Computed values

compound	space group	system	functional	remark	result
gas-phase reaction Si(NHEt)(NMe2)3 → Si(NMe2)3 + NHEt	-	-	PBE0-D3(BJ)	not checked against measurements	BDE at 298 K 416.5 kJ mol⁻¹; reaction entropy at 298 K and 1 bar 213 J/(mol K)
electron-induced cleavage of a free Ru(C2H4)(CO)4 molecule into neutral Ru(C2H4)(CO)3, the CO⁺ fragment ion and 2 outgoing electrons	-	-	r2SCAN-D4//ωB97X-D3(BJ)	not checked against measurements	reaction threshold energy from thermochemistry at 0 K 15.37 eV
c-boron arsenide	-	migration of the H interstitial, path: the lowest for long-range travel, charge +1	DFT (r2SCAN)	not checked against measurements	migration barrier E_m 0.76 eV; volume of migration, defined as +∂E_m/∂p -3.6 Å³; minimum ∂E_m/∂ε_biax over orientations, (001) plane, tensile strain positive 46 meV/%; strain derivative of the migration barrier for biaxial strain in the (001) plane (tensile positive), maximum over orientations 57 meV/%; min. dE_m/dε over orientations (uniaxial stress ∥ [110], tensile ε > 0) 11 meV/%; maximum strain derivative of the migration barrier over orientations, uniaxial stress along [110] (tensile strain positive) 44 meV/%
glassy In2O3	-	O atom (bonded to 3 In; 3.86 Å from the defect) at an O vacancy holding one H (charge -1; as H on metal; the missing O was bonded to 3 In; nearest metals In at 1.4 Å, In at 1.9 Å, In at 2.3 Å, In at 3.1 Å and In at 3.8 Å)	DFT (r2SCAN)	not checked against measurements; a learned potential made the glass; metals trap two of the electrons, and in HSE06 such forms are almost never as stable as charge +1; without the cell's charged background, about 0.2 eV higher per unit of positive charge; with the core hole its sign may differ	initial-state oxygen 1s core-electron binding energy minus its mean value in the film without defects -0.13 eV; defect-induced initial-state shift in the O 1s binding energy of the same atom -0.04 eV
wurtzite GaN	P63mc	Ga on N's site, charge -1, spin 1/2, about Cs symmetry, nucleus: Ga with 4 N at 1.92 to 1.96 Å, 4.99 Å from the atom with the most spin, mean of 2 alike	DD-PBE0 on HSE06 geometries	the isotropic part lacks core polarization	⁶⁹Ga isotropic hyperfine coupling 37.6 MHz; anisotropic part (A∥ − a_iso)/2 of the ⁶⁹Ga hyperfine interaction 2.88 MHz
electron-attachment-induced fragmentation of vapor-phase HfCl2Br2 into HfCl2Br⁻ and neutral Br	-	-	CCSD(T)//ωB97X-D3(BJ)	not checked against measurements	reaction threshold energy from thermochemistry at 0 K 3.04 eV
N-Si2 dangling bond near the polar GaN/Si3N4 interfaces	-	2.4 Å into the amorphous Si3N4 from interface 2, the N face, (000-1), of GaN against Si3N4, total charge 0, reaction: N-H + H′2 → N-H′ + HH′	r2SCAN+rVV10	one path at one site in one model; an end point may not be fully relaxed; more than one step, with one saddle converged; the path dips below its start; not checked against measurements	E_a (forward) 1.16 eV
CH3O(ads) → CH3(ads) + O(ads) on CoAl(110) with mixed Al/Co termination	-	-	harmonic transition-state theory on rev-vdW-DF2	this method missed its lab check on barriers	log₁₀ of the forward rate constant k_f (s⁻¹) at 200 °C -1.4; log₁₀ of the forward rate constant k_f (s⁻¹) at 300 °C 1.2; log₁₀ of the forward rate constant k_f (s⁻¹) at 400 °C 3.0; base-10 logarithm of the per-site reverse rate constant in s⁻¹ at 300 °C and unit coverages -5.3
Ia-3 phase of In2O3 with hydrogen incorporated at 2.08% of its oxygen sites (9.5×10²⁰ dopants per cm³)	-	periodic neutral impurities, r2SCAN lattice of the undoped host, spin-orbit coupling neglected	DFT (r2SCAN)	not checked against measurements	E_F − E_C (undoped host with the same number of electrons in jellium) 1.212 eV
polar orthorhombic (Pca21) Hf0.5Zr0.5O2 with Sc on 6.25% of the cation sites and compensating vacancies on 1.56% of the O sites	-	stress-free, one quasi-random Hf15Zr15Sc2O63 cell, single domain, axis 1 the long one and 3 along the polarization as counted from fluorite	hybrid DFT (HSE06)	not checked against measurements	piezoelectric coefficient d33 -1.3 pm/V; piezoelectric coefficient d31 -3.5 pm/V; piezoelectric coefficient d32 -2.0 pm/V; piezoelectric coefficient d15 -3.3 pm/V; piezoelectric coefficient d24 6.6 pm/V; effective piezoelectric coefficient d33,f of a clamped film along c -2.86 pm/V
O vacancy decorated with NH near the interface of amorphous Al2O3 on amorphous InGaZnO4	-	z = 0.7 Å into amorphous InGaZnO4, with z = 0 at interface 2	HISS	one site in one model; a metastable level in HSE06; the same calculation in HSE06 missed its lab check	E(+1/0) − E_V, with E_V of amorphous InGaZnO4 1.27 eV
amorphous In-Ga-Zn-O (In:Ga:Zn = 3:1:2)	-	Zn atom (bonded to 5 O; to 4 O without the defect; 2.54 Å from the defect) at interstitial H (charge +1; as a hydroxyl; nearest metals Zn at 2.3 Å, Zn at 2.3 Å, Zn at 2.5 Å, In at 2.6 Å and In at 2.7 Å)	LAK on r2SCAN geometries	such values missed their lab check; a learned potential made the glass	⁶⁷Zn quadrupolar coupling constant C_Q -16.3 MHz
CCHCHCHCCHO adsorbed on Ir(211)	-	-	optB88-vdW//rev-vdW-DF2	the same calculation in rev-vdW-DF2 missed its lab check	formation energy taking CH4(g), H2O(g) and H2(g) as reference states 5.73 eV
amorphous SiO2 sandwiched between Mo(110) electrodes with 1.8 additional O atoms/nm²	-	O atom (bonded to 2 Si at 1.62 Å with an angle of 139°; 4.4 Å into the amorphous SiO2 from the electrode's outer plane) in a stack	r2SCAN ΔSCF	atoms' shifts narrowly missed their lab check; one small model of the interface; the stack has a lower, rebuilt form; the shift's zero is unsure by a few tenths of an eV	O 1s CLS vs. mean BE in a-SiO2 at 3–5.5 Å from the metal 0.44 eV
near-interface oxygen vacancy in a-HfO2/a-InGa3Zn2O8	-	site in the amorphous InGa3Zn2O8 film, 0.7 Å off interface 2, bonds to 1 gallium, 1 hafnium and 1 zinc	hybrid DFT (HSE06)	one site in one model	net spin magnetic moment in charge state +1 1 Bohr magnetons; shortest Zn–Hf separation across the vacancy, charge state +1 3.53 Å; maximum Hirshfeld spin moment on a single atom (Ga), charge state +1 0.37 Bohr magnetons
m-HfO2 (111) slab in vacuum (P21/c, 5 cation layers)	-	surface loading of 1 HCl for every 49 Å² of each face	one-shot HSE06 on r2SCAN+rVV10 orbitals and geometries	not checked against measurements; sensitive to the arrangement of H; the k-mesh can miss a band edge	IP (average of both sides) 8.48 eV; electron affinity χ (two-surface average) 2.91 eV; computed bandgap (counting any surface states) 5.57 eV
amorphous InGaZnO4 of low density (4.75 g/cm³)	-	In atom (neighbours O at 2.04, 2.09, 2.13, 2.19 and 2.22 Å; nearest metal Ga at 2.95 Å; 4.76 Å from the defect) at an O vacancy (charge +1; the missing O was bonded to 3 In; nearest metals In at 2.2 Å, In at 2.3 Å, In at 3.0 Å, Zn at 3.2 Å and In at 3.7 Å)	HSE06 on r2SCAN geometries	not checked against measurements; a learned potential made the glass; this method's Ga and In couplings were 30 to 70% too small in two measured radicals; the isotropic part lacks core polarization; this form is never the stable one in HSE06	isotropic part of the ¹¹⁵In hyperfine tensor 196 MHz; ¹¹⁵In hyperfine coupling tensor principal component (smallest in magnitude) 193 MHz; intermediate-magnitude principal value of the ¹¹⁵In hyperfine tensor 193 MHz; ¹¹⁵In A-tensor principal value (largest by absolute value) 201 MHz
the gas-phase reaction TeF2 → TeF + F	-	-	ωB97M-V//PBE0-D3(BJ)	spin-orbit coupling is treated only roughly	BDE at 298 K 356.1 kJ mol⁻¹; G(products) − G(reactants) at 298 K and 1 bar 320 kJ mol⁻¹; G(products) − G(reactants) at 500 K and 1 bar 296 kJ mol⁻¹; G(products) − G(reactants) at 700 K and 1 bar 271 kJ mol⁻¹
gas-phase dissociative ionization e⁻ + Te(iPr)F → Te(iPr)⁺ + F + 2 e⁻	-	-	PBE0-D3(BJ)//ωB97X-D3(BJ)	not checked against measurements	reaction threshold energy from thermochemistry at 0 K 11.52 eV
the aqueous cleavage of the Si-H bond of Si(SiH3)(OH)2-H (a cluster model of silicon) by HF	-	3 further explicit waters, etchant at 1 mol/L, an alternative to the lowest path found, associative path	r2SCAN-D4/SMD//B3LYP-D4	this method missed its lab check	Δ‡G at 25 °C (greatest increase from the reactants or any preceding local minimum) 46.4 kJ mol⁻¹
an isolated pair of neutral Mn and Ge atoms	-	lowest electronic state found, relative to the separate atoms	scalar-relativistic MP2	not checked against measurements	interaction energy at a separation of 1.8 Å 2.524 eV; interaction energy at a separation of 2 Å 0.219 eV; interaction energy at a separation of 2.2 Å -0.778 eV
single Ni atom on free-standing graphene with a single C vacancy (biaxial tension, 2%)	-	-	RPBE on r2SCAN+rVV10 geometries	not checked against measurements; leaving the opening costs more	energy barrier for passing through the monolayer from the landing site 1.64 eV
interstitial Tl in organosilicate glass (SiCOH) with a CH3/Si ratio of 2/3	-	charge state q = +2, electron chemical potential at midgap, average over the cells' most stable sites	DD-PBE0 on r2SCAN geometries	not checked against measurements; the glass is a bond-switching model; charge or spin leaves the guest in some cells	solution energy relative to a free Tl atom 1.74 eV
the gas-phase ion-pair formation e⁻ + IrCp(C4H6) → Ir(C4H6)⁺ + Cp⁻ + e⁻	-	ligand: butadiene	r2SCAN-D4//ωB97X-D3(BJ)	not checked against measurements	reaction threshold energy from thermochemistry at 0 K 9.95 eV
α-cristobalite SiO2 (101) with silanol number α_OH = 4.9 nm⁻² (single silanols)	-	O atom (in C7H9O2Si; bonded to C and Si; accepting an H bond from O) of the adsorbed product of the step O-SiPh(OMe)2* + H2O → O-SiPh(OH)(OMe)* + MeOH (earlier: SiPh(OMe)3 binds at O-H and loses OMe as MeOH), θ = 0.61 nm⁻²	PBEsol ΔSCF on r2SCAN+rVV10 geometries	not checked against measurements; the product may have lower forms	core-level O 1s binding-energy shift (relative to O bonded to C and Si in gaseous SiPh(OMe)3) 0.15 eV
gaseous IrF6	-	name: iridium hexafluoride	ωB97M-V without VV10//ωB97X-D3(BJ)	not checked against measurements	orientationally averaged static electronic polarizability 7.94 Å³
clean (110) surface of tungsten	-	reaction Hf(MeCp)2Me(OMe) → C14H19HfO* + H* (by C-H scission; Hf(MeCp)2Me(OMe) = methoxo(methyl)bis(methylcyclopentadienyl)hafnium) at a full inhibitor layer of butanethiol (bound by BuSH → C4H9* + S* + ½ H2; 2.7 per nm²), lateral cell area: 1.48 nm²	r2SCAN+rVV10	-	transition-state C–H distance (reacting atoms) 1.72 Å; transition-state H–W distance (reacting atoms) 1.86 Å; transition-state C–W distance (reacting atoms) 2.87 Å
N-substituted O site in an a-SiO2 stack with Ru(0001) electrodes on both sides and 1.1 more O per square nanometre	-	interface 1, a-SiO2 side, 4.4 Å from the electrode's surface plane, site bonded to 2 Si, 10.5×10¹³ /cm²	DFT (r2SCAN)	one site in one model; not checked against measurements	defect formation energy at the electrode Fermi level, referenced to N2 and O2 molecules 4.89 eV
Ni (nickel)	#225	solute element Cd at the (100)-oriented free surface, unreconstructed vicinal (9 -1 1) surface, steps along [011], terrace width 11.0 Å, one Cd per 7.3 Å of step length, Cd adatom at a terrace site	DFT (PBEsol)	converged only to about 0.04 eV	work function change relative to the clean surface -0.50 eV
H interstitial in a stack of amorphous Al2O3 between two TiN(001) electrodes with 5.2 more O per nm²	-	distance to the outermost electrode plane 2.5 Å, interface 1, sheet density 8.6×10¹³ cm⁻²	hybrid DFT (HSE06)	one site in one model; only its sign was checked against measurements	shift of the metal/oxide barrier for electrons (positive toward higher effective work function) -0.38 eV
CH3C(CH)NH2 adsorbed on the Rh(111) surface	-	-	rev-vdW-DF2	-	total net Bader charge summed over the adsorbate atoms -0.12 e; ΔΦ (after minus before adsorption) at one adsorbate per 1.01 nm² -1.15 eV; top harmonic vibrational frequency of the adsorbed species 3398 1/cm
Si–Si bond oxidation in Si(SiH3)F2-SiH3 (Si cluster model) by aqueous HO2⁻	-	explicit solvation by 3 extra waters, 1 molar etchant, oxidation in more than one elementary step	LC-ωPBE-D3(BJ)/SMD//B3LYP-D4	this method missed its lab check; the change with temperature is unreliable	log10 k (Eyring, per bond, k in s⁻¹, 80 °C, 1 M etchant) 6.3